With HSE06 on r2SCAN geometries, we obtain for an O atom (neighbours Ga at 1.91 Å (which has 3 O), Zn at 1.99 Å (4 O), Zn at 2.06 Å (5 O), Zn at 2.12 Å (5 O); 2.01 Å from the defect) at an O vacancy (charge +1; the missing O was bonded to 2 In and 1 Ga; nearest metals Ga at 1.3 Å, In at 2.3 Å, In at 3.0 Å, Zn at 3.1 Å and Zn at 3.6 Å) in a-InGaZnO4 (cooling rate 270 K/ps) (remark: not checked against measurements; a learned potential made the glass; it may ionize in a larger cell; this form is never the stable one in HSE06) a ¹⁷O isotropic hfcc of -76.0 MHz, an oxygen-17 principal hyperfine parameter A of smallest magnitude of -63.0 MHz, an intermediate-magnitude ¹⁷O A-tensor principal component of -63.0 MHz and a principal value of A(¹⁷O) with the largest magnitude of -101 MHz.